DFT results

r²SCAN predicts that Ta2Os3In intermetallic (P-3m1, #164) has a density of 18.03 g/cm³, a decomposition energy ΔE_d (compound minus competing phases) of 112 meV/atom, an energy of cohesion of 7.28 eV/atom and a Fermi-level density of states of 0.85 per eV per atom.
r²SCAN predicts that AgGaSiO5 (P1, #1) has a density of 4.51 g/cm³, a decomposition energy ΔE_d (compound minus competing phases) of 69 meV/atom, an energy of cohesion of 4.85 eV/atom and a Fermi-level density of states of 0.11 per eV per atom.
r²SCAN predicts that manganese zinc carbide (Mn2ZnC) (P4/nmm, #129) has a density of 6.70 g/cm³, a decomposition energy ΔE_d (compound minus competing phases) of 85 meV/atom, an energy of cohesion of 3.90 eV/atom and a Fermi-level density of states of 0.29 per eV per atom.
r2SCAN+rVV10 predicts that tungsten molybdenum oxide (WMo2O7) (Cc, #9) has a density of 7.14 g/cm³, a decomposition energy ΔE_d (compound minus competing phases) of 53 meV/atom, an energy of cohesion of 6.21 eV/atom and a Fermi-level density of states of 0.27 per eV per atom.
r2SCAN+U predicts that lutetium vanadium oxide (Lu2VO5) (Pnma, #62) has a density of 7.92 g/cm³ and a decomposition energy ΔE_d (compound minus competing phases) of 2 meV/atom.
r2SCAN+U predicts that copper oxide (Cu3O4) (Pm-3n, #223) has a density of 5.80 g/cm³, a decomposition energy ΔE_d (compound minus competing phases) of 256 meV/atom and a Fermi-level density of states of 0.33 per eV per atom.
r²SCAN predicts that Mo3B2N6 (Cmcm, #63) (NSP calculation) has a density of 6.29 g/cm³ and an energy of cohesion of 5.86 eV/atom.
r2SCAN+rVV10 gives Fe2SBr2 (P-1) a density of 4.51 g/cm³, a decomposition energy ΔE_d (compound minus competing phases) of 11 meV/atom and an energy of cohesion of 3.80 eV/atom.
r2SCAN+U gives vanadium oxide (VO2) (P2_1/c, #14) a density of 4.16 g/cm³ and a decomposition energy ΔE_d (compound minus competing phases) of 11 meV/atom. In experiments on VO2 (P21/c), the density is 4.65 g/cm³ (monoclinic, X-ray density).
r²SCAN predicts that vanadium oxide (V3O7) (I4/mmm, #139) has a density of 3.80 g/cm³, a decomposition energy ΔE_d (compound minus competing phases) of 3 meV/atom, an energy of cohesion of 5.92 eV/atom and a Fermi-level density of states of 0.11 per eV per atom. In experiments on V3O7 (C2/c), the density is 3.46 g/cm³ (single crystal, macroscopic density).
GGA-PBEsol gives Fe2P-type Pd2Ge a density of 10.75 g/cm³, a decomposition energy ΔE_d (compound minus competing phases) of -67 meV/atom and a Fermi-level density of states of 0.22 per eV per atom. When Pd2Ge (P-62m) is measured, the density is 10.69 g/cm³ (Fe2P type, X-ray density).
r2SCAN+U gives NiSiO4 (Cm, #8) a density of 3.38 g/cm³ and a decomposition energy ΔE_d (compound minus competing phases) of 17 meV/atom.
r²SCAN predicts that nickel germanide (Ni9Ge) (P4/mmm, #123) has a density of 9.19 g/cm³, a decomposition energy ΔE_d (compound minus competing phases) of 136 meV/atom, an energy of cohesion of 4.54 eV/atom and a Fermi-level density of states of 0.97 per eV per atom.
r²SCAN predicts that barium ruthenium oxide (Ba3Ru2O9) (R-3c, #167) has a density of 6.26 g/cm³, a decomposition energy ΔE_d (compound minus competing phases) of -18 meV/atom and an energy of cohesion of 5.20 eV/atom.
r2SCAN+rVV10 predicts that BiAuO(SO4) (C2/m, #12) has a density of 6.80 g/cm³, a decomposition energy ΔE_d (compound minus competing phases) of 115 meV/atom and an energy of cohesion of 4.11 eV/atom.
r2SCAN+rVV10 predicts that Cu2TaO4 (Cc) has a density of 7.46 g/cm³, a decomposition energy ΔE_d (compound minus competing phases) of 79 meV/atom, an energy of cohesion of 5.83 eV/atom and a Fermi-level density of states of 0.17 per eV per atom.